Computed values

HSE06-D3(BJ)//r2SCAN+rVV10 predicts that the reaction O-H* + Mo(C6H6)2 → O-Mo(C6H6)(C6H6·H)* at a full inhibitor layer of acetic acid (bound by AcOH + OH* → C2H3O2* + H2O; 3.4 per nm²), less one molecule per cell, on OH-terminated amorphous SiO2 (4.1 OH nm⁻²) (lateral cell area: 1.45 nm²) (remark: not checked against measurements; a structure isn't fully relaxed; an unconfirmed saddle; one patch of a glass that a learned potential made; the slab has a lower form) has a ΔETS (vs. separated reactants) of 1.28 eV and a ΔETS, inhibited minus uninhibited surface, each at its best site of 1.14 eV.

optB88-vdW//r2SCAN+rVV10 predicts that the reaction O-H* + MoCl5 → O-MoCl4* + HCl at a full inhibitor layer of acetylacetone (enol) (bound by Hacac + OH* → C5H7O2* + H2O; 3.1 per nm²) on OH-terminated amorphous Ta2O5 (4.7 OH nm⁻²) (lateral cell area: 1.27 nm²) (remark: not checked against measurements; one patch of a glass that a learned potential made; the slab has a lower form) has a ΔETS (vs. separated reactants) of 0.05 eV, an activation energy Ea referenced to the adsorbed state of 1.22 eV, a ΔETS, inhibited minus uninhibited surface, each at its best site of 2.16 eV, a reaction energy from the separated reactants to the adsorbed products of -1.32 eV and a reaction energy between isolated reactants and isolated products of -0.81 eV.

ωB97M-V//r2SCAN+rVV10 predicts that the reaction O-H* + HfCl4 → O-HfCl3* + HCl at a full inhibitor layer of butylphosphonic acid (bound by BuPO3H2 + OH* → PC4H10O3* + H2O; 3.3 per nm²), less one molecule per cell, on amorphous HfO2 with 6.7 OH per nm² (1.19 nm² cell) (remark: not checked against measurements; an unconfirmed saddle; one patch of a glass that a learned potential made) has a ΔETS (vs. separated reactants) of -1.88 eV, an activation energy Ea referenced to the adsorbed state of 0.20 eV and a ΔETS, inhibited minus uninhibited surface, each at its best site of -0.28 eV.

rev-vdW-DF2//r2SCAN+rVV10 predicts that the reaction [C4H10O3P]H* + HfCl4 → [C4H10O3P]HfCl3* + HCl at a full inhibitor layer of butylphosphonic acid (bound by BuPO3H2 + OH* → PC4H10O3* + H2O; 4.5 per nm²) on hydroxylated m-ZrO2(-111) surface (4.5 bridging OH/nm²) (lateral cell area: 1.33 nm²) (remark: not checked against measurements; an unconfirmed saddle; the reference layer relaxed to a lower form) has a ΔETS (vs. separated reactants) of 0.37 eV and an activation energy Ea referenced to the adsorbed state of 1.33 eV.

r2SCAN+rVV10 gives the reaction O-[C4H12NSi]* + AlMe3 → O-AlMe2* + [C4H12NSi]Me (AlMe3 = trimethylaluminium) at a full inhibitor layer of bis(dimethylamino)dimethylsilane (bound by SiMe2(NMe2)2 + H* → SiC4H12N* + C2H7N; 1.8 per nm²) on OH-terminated amorphous Al2O3 (7.2 OH nm⁻²) (lateral cell area: 1.11 nm²) (remark: not checked against measurements; from a constrained structure, not a true saddle; one patch of a glass that a learned potential made; the slab has a lower form) a ΔETS (vs. separated reactants) of 0.23 eV and an activation energy Ea referenced to the adsorbed state of 1.93 eV.

r2SCAN+rVV10 gives the reaction Si-H + NH3 → Si-NH2 + H2 of one molecule with one Si-H bond in Si46N32C26H28 model of a-SiCN:H at 21 at% H (at one 1.49 Å Si–H bond selected for a low transition-state energy, attacked Si coordinated by 1 H and 3 N, leaving H by 1 Si) (remark: barely checked against measurements; the glass is a bond-switching model; other bonds change too; this glass's gap and easiest reactions may be those of defects; probably about 0.2 eV too low, to judge by coupled cluster on molecules; the highest of 2 saddles) an energy of the transition state with respect to the separated reactants (free molecule and glass) of 0.50 eV and an activation energy relative to the molecule's lowest-energy state next to the bond of 1.02 eV.

rev-vdW-DF2//r2SCAN+rVV10 predicts that the reaction O-H* + HfCl4 → O-HfCl3* + HCl at a full inhibitor layer of acetic acid (bound by AcOH + OH* → C2H3O2* + H2O; 3.8 per nm²), less one molecule per cell, on disordered RuO2 layer on Ru(0001), with 3.8 OH per nm² (a model of ruthenium's native oxide) (1.57 nm² cell) (remark: not checked against measurements; from a constrained structure, not a true saddle; its electronic state is in doubt; one patch of a glass that a learned potential made; the reference layer relaxed to a lower form; the true top may be higher) has a ΔETS (vs. separated reactants) of -0.94 eV, an activation energy Ea referenced to the adsorbed state of 0.50 eV and a ΔETS, inhibited minus uninhibited surface, each at its best site of -0.28 eV.

rev-vdW-DF2//r2SCAN+rVV10 predicts that the reaction N-H* + MoCl5 → N-MoCl4* + HCl at a full inhibitor layer of benzoic acid (bound by PhCOOH + NH2* → C7H5O2* + NH3; 4.3 per nm²) on amorphous Si3N4 with 4.3 NH2 and 4.3 NH per nm² (1.16 nm² cell) (remark: not checked against measurements; a higher saddle may lie on the way; an unconfirmed saddle; its edge-sharing tetrahedra may be unusually reactive; one patch of a glass that a learned potential made; the slab has a lower form) has a ΔETS (vs. separated reactants) of 2.03 eV, an activation energy Ea referenced to the adsorbed state of 2.63 eV and a ΔETS, inhibited minus uninhibited surface, each at its best site of 2.87 eV.